DFT results

Compound & Space group & System & Functional & Lowest zone-center optical phonon frequency (negative if imaginary) [cm⁻¹] & Mean high-frequency relative permittivity & Directionally averaged long-wavelength refractive index & Δn (n$_e$ − n$_o$) \\
\hline
trigonal CsSbP$_2$O$_8$ & P$\bar{3}$ & +0.8% uniaxial strain parallel to [0001] & DFT-PBEsol & 51.34 & 2.814 & 1.677 & 0.003 \\